{"formula": "Sr2AlSbO5", "sg": "Pca21", "xc": "r²SCAN", "theoretical density [g/cm^3]": 4.65, "energy relative to competing phases [meV/atom]": 36, "E_coh [eV per atom]": 5.41}
{"formula": "triclinic La2ZnNiS6", "sg": "P-1, triclinic", "xc": "r2SCAN+rVV10", "theoretical density [g/cm^3]": 4.82, "energy relative to competing phases [meV/atom]": 84, "E_coh [eV per atom]": 4.88}